First-principles data

a free-standing (100) film of 8 cation layers cut from tetragonal (P42/nmc) Hf0.5Zr0.5O2, indexed on a 3.6 × 3.6 × 5.2 Å cell, Hf and Zr in alternate planes, with 3 NH3 taken up on each face per 37 Å² cell by one-shot HSE06 on r2SCAN+rVV10 orbitals and geometries (remark: not checked against measurements; the bare film is only metastable) → energy of adsorption on the initially bare film, per NH3 (negative when energetically favoured) -0.923 eV